Calculated properties

Formula, Symmetry, Method, Result, experimental value
ordered Na0.5Li1.5O, #224, PBE, highest zone-centre vibration of the computed cell 567.4 cm⁻¹, -
ordered Mg0.25Zn0.75S, #215, PBEsol, highest zone-centre vibration of the computed cell 363.8 cm⁻¹; energy of mixing from ZnS and MgS in the F-43m structure 11.35 meV/atom, -
Mg6Bi3Sb, #8, PBEsol, highest zone-centre vibration of the computed cell 273.3 cm⁻¹; energy of mixing from Mg3Sb2 and Mg3Bi2 in the P-3m1 structure 1.595 meV/atom, -
Ga2PN, P-4m2, PBEsol, highest zone-centre vibration of the computed cell 491.3 cm⁻¹; energy of mixing from GaP and GaN in the F-43m structure 236.2 meV/atom, -
ZnAl2O4 spinel, -, PET-OMAD-S (machine-learned potential), highest zone-centre vibration of the computed cell 746.5 cm⁻¹, -
3C-AlN, -, PBEsol, highest zone-centre vibration of the computed cell 703.8 cm⁻¹, -
fcc Ag, -, PBEsol, highest zone-centre vibration of the computed cell 175.0 cm⁻¹; Poisson's ratio (Hill average) 0.364; longitudinal speed of sound in a polycrystal 3.920 km/s; transverse speed of sound in a polycrystal 1.812 km/s; elastic Debye temperature 238.0 K, "Poisson's ratio 0.37 (fcc, 298 K), longitudinal speed of sound 3.6 km/s (isotropic), transverse speed of sound 1.6 km/s (isotropic), Debye temperature 215 K (fcc)"
ordered Na1.5Li0.5O, #224, PET-OMAD-S (machine-learned potential), highest zone-centre vibration of the computed cell 393.2 cm⁻¹, -
ordered Mg0.75Zn0.25F2, #71, PET-OMAD-S (machine-learned potential), highest zone-centre vibration of the computed cell 505.3 cm⁻¹; energy of mixing from MgF2 and ZnF2 in the P42/mnm structure 2.093 meV/atom, -
SrClF, #216, PBEsol, highest zone-centre vibration of the computed cell 242.6 cm⁻¹, -
Nb6SnPb, Pm-3, PBEsol, highest zone-centre vibration of the computed cell 202.2 cm⁻¹, -
Pb, Fm-3m, PBEsol, highest zone-centre vibration of the computed cell 69.17 cm⁻¹, -